DFT results

With r2SCAN+rVV10, we obtain for NaCa₃MgOs₂Si₂ [#129] a theoretical density of 4.47 g/cm^3, an energy above the lowest-energy combination of other phases of 39 meV atom⁻¹, a cohesive energy of the solid of 4.38 eV atom⁻¹ and a total DOS at the Fermi energy of 0.56 per eV per atom.
With DFT (r2SCAN), we obtain for MnCoSi₄ [#123] a theoretical density of 5.04 g/cm^3, an energy above the lowest-energy combination of other phases of 69 meV atom⁻¹, a cohesive energy of the solid of 4.69 eV atom⁻¹ and a total DOS at the Fermi energy of 0.19 per eV per atom.
With DFT (r2SCAN), we obtain for MgSc₂O₄ [#227] a theoretical density of 3.54 g/cm^3, an energy above the lowest-energy combination of other phases of 45 meV atom⁻¹ and a cohesive energy of the solid of 6.58 eV atom⁻¹.
Calculations on Fe₂Ni₃Al [#63] with DFT (r2SCAN) yield a theoretical density of 7.65 g/cm^3, an energy above the lowest-energy combination of other phases of 42 meV atom⁻¹, a cohesive energy of the solid of 4.74 eV atom⁻¹ and a total DOS at the Fermi energy of 0.53 per eV per atom.
Calculations on Hf3N4 [Pnma] with DFT (PBEsol) yield a theoretical density of 12.03 g/cm^3 and an energy above the lowest-energy combination of other phases of 14 meV atom⁻¹. As measured, Hf3N4 (cubic (c-Hf3N4), I-43d) has a density of 13.06 g/cm³.
Calculations on Sc₄Co₇Sb₄ [#215] with DFT (r2SCAN) yield a theoretical density of 7.69 g/cm^3, an energy above the lowest-energy combination of other phases of 149 meV atom⁻¹, a cohesive energy of the solid of 4.41 eV atom⁻¹ and a total DOS at the Fermi energy of 0.33 per eV per atom.
With DFT (r2SCAN), we obtain for Hf4O7(CO3) [P21] a theoretical density of 8.47 g/cm^3, an energy above the lowest-energy combination of other phases of 101 meV atom⁻¹ and a cohesive energy of the solid of 7.31 eV atom⁻¹.
With DFT (r2SCAN), we obtain for Ni₇In₄Sn₃ [#175] a theoretical density of 8.57 g/cm^3, an energy above the lowest-energy combination of other phases of 27 meV atom⁻¹, a cohesive energy of the solid of 3.92 eV atom⁻¹ and a total DOS at the Fermi energy of 0.56 per eV per atom.
With r2SCAN+rVV10, we obtain for Ti2Ru4SnSi [I41/amd] a theoretical density of 9.48 g/cm^3, an energy above the lowest-energy combination of other phases of 23 meV atom⁻¹ and a cohesive energy of the solid of 6.41 eV atom⁻¹.
With r2SCAN+rVV10, we obtain for SnS₂ [#166] a theoretical density of 4.34 g/cm^3, an energy above the lowest-energy combination of other phases of -84 meV atom⁻¹ and a cohesive energy of the solid of 3.73 eV atom⁻¹. In experiments on SnS2 (P-3m1), the cohesive energy is 3.49 eV per atom (heats of formation). In experiments on SnS2 (α), the density is 4.5 g/cm³.
Calculations on CoGa₃(BO₃)₄ [#155] with DFT (r2SCAN) yield a theoretical density of 4.99 g/cm^3, an energy above the lowest-energy combination of other phases of 15 meV atom⁻¹ and a cohesive energy of the solid of 5.83 eV atom⁻¹.
Calculations on Rb₁₃Ag₂P₅ [#194] with r2SCAN+rVV10 yield a theoretical density of 3.36 g/cm^3, an energy above the lowest-energy combination of other phases of 0 meV atom⁻¹ and a cohesive energy of the solid of 2.09 eV atom⁻¹.
Calculations on Y₂ThNi₂ [#12] with DFT (r2SCAN) yield a theoretical density of 7.69 g/cm^3, an energy above the lowest-energy combination of other phases of 9 meV atom⁻¹, a cohesive energy of the solid of 5.01 eV atom⁻¹ and a total DOS at the Fermi energy of 0.77 per eV per atom.
Calculations on ZnGeN₂ [#29] with DFT (r2SCAN) yield a theoretical density of 6.08 g/cm^3, an energy above the lowest-energy combination of other phases of -225 meV atom⁻¹ and a cohesive energy of the solid of 4.07 eV atom⁻¹.
Calculations on Mo₃C₂ [#63] with DFT (r2SCAN) yield a theoretical density of 9.15 g/cm^3, an energy above the lowest-energy combination of other phases of 117 meV atom⁻¹, a cohesive energy of the solid of 6.44 eV atom⁻¹ and a total DOS at the Fermi energy of 0.38 per eV per atom.
With DFT (PBEsol), we obtain for AcInTe [P4/nmm] a theoretical density of 8.03 g/cm^3, an energy above the lowest-energy combination of other phases of 149 meV atom⁻¹ and a total DOS at the Fermi energy of 0.73 per eV per atom.
Calculations on TiTa₂CN₂ [#194] with DFT (r2SCAN) yield a theoretical density of 11.90 g/cm^3, an energy above the lowest-energy combination of other phases of 46 meV atom⁻¹, a cohesive energy of the solid of 7.58 eV atom⁻¹ and a total DOS at the Fermi energy of 0.16 per eV per atom.
Calculations on CaSn [#63] with DFT (PBEsol) yield a theoretical density of 4.49 g/cm^3 and a total DOS at the Fermi energy of 0.51 per eV per atom.
Calculations on GaTi₄Ge₂SbO₁₆ [#51] with r2SCAN+rVV10 yield a theoretical density of 5.29 g/cm^3, an energy above the lowest-energy combination of other phases of 60 meV atom⁻¹ and a cohesive energy of the solid of 5.87 eV atom⁻¹.
Calculations on ordered MgSn₀.₅Ge₀.₅P₂ [#7] with r2SCAN+rVV10 yield a theoretical density of 3.23 g/cm^3, an energy above the lowest-energy combination of other phases of 10 meV atom⁻¹ and a cohesive energy of the solid of 3.56 eV atom⁻¹.
With DFT (r2SCAN), we obtain for MnHf₂N₄ [#194] a theoretical density of 9.71 g/cm^3, an energy above the lowest-energy combination of other phases of 121 meV atom⁻¹, a cohesive energy of the solid of 6.31 eV atom⁻¹ and a total DOS at the Fermi energy of 0.23 per eV per atom.
With DFT (PBEsol), we obtain for LaCeNiCu₂ [#63] a theoretical density of 7.83 g/cm^3, an energy above the lowest-energy combination of other phases of 107 meV atom⁻¹ and a total DOS at the Fermi energy of 1.29 per eV per atom.
Calculations on Zr₆N₇Te₂ [#164] with DFT (r2SCAN) yield a theoretical density of 6.44 g/cm^3, a cohesive energy of the solid of 6.41 eV atom⁻¹ and a total DOS at the Fermi energy of 0.093 per eV per atom.
With DFT (r2SCAN), we obtain for Nb₃InC₂ [#194] a theoretical density of 8.13 g/cm^3, an energy above the lowest-energy combination of other phases of -7 meV atom⁻¹, a cohesive energy of the solid of 6.74 eV atom⁻¹ and a total DOS at the Fermi energy of 0.36 per eV per atom.
With DFT (r2SCAN), we obtain for Yb₄ZrN₄ [#166] a theoretical density of 9.95 g/cm^3, an energy above the lowest-energy combination of other phases of 12 meV atom⁻¹, a cohesive energy of the solid of 5.26 eV atom⁻¹ and a total DOS at the Fermi energy of 1.58 per eV per atom.
With r2SCAN+rVV10, we obtain for CrGeTe2 [P4/mmm] a theoretical density of 6.43 g/cm^3, an energy above the lowest-energy combination of other phases of 140 meV atom⁻¹, a cohesive energy of the solid of 3.38 eV atom⁻¹ and a total DOS at the Fermi energy of 0.24 per eV per atom.
Calculations on Pd₄AgZnI [#123] with DFT (r2SCAN) yield a theoretical density of 9.56 g/cm^3, a cohesive energy of the solid of 3.24 eV atom⁻¹ and a total DOS at the Fermi energy of 0.627 per eV per atom.
Calculations on Pt2SbTe3 [P-1] with DFT (r2SCAN) yield a theoretical density of 9.81 g/cm^3, an energy above the lowest-energy combination of other phases of 20 meV atom⁻¹, a cohesive energy of the solid of 3.89 eV atom⁻¹ and a total DOS at the Fermi energy of 0.25 per eV per atom.
With DFT (r2SCAN), we obtain for Hf15SnO10N14 [P1] a theoretical density of 10.13 g/cm^3 and a cohesive energy of the solid of 7.32 eV atom⁻¹.
With DFT (r2SCAN), we obtain for Ta₉S₅ [#39] a theoretical density of 11.89 g/cm^3, an energy above the lowest-energy combination of other phases of 20 meV atom⁻¹, a cohesive energy of the solid of 6.94 eV atom⁻¹ and a total DOS at the Fermi energy of 0.23 per eV per atom.
With r2SCAN+rVV10, we obtain for TlInTeO₆ [#102] a theoretical density of 7.85 g/cm^3, an energy above the lowest-energy combination of other phases of 45 meV atom⁻¹ and a cohesive energy of the solid of 4.03 eV atom⁻¹.
With DFT (r2SCAN), we obtain for SrLaAlO4 [P42/nmc] a theoretical density of 5.92 g/cm^3, an energy above the lowest-energy combination of other phases of -15 meV atom⁻¹ and a cohesive energy of the solid of 6.40 eV atom⁻¹. Measurements on SrLaAlO4 (tetragonal, I4/mmm) find a density of 5.93 g/cm³.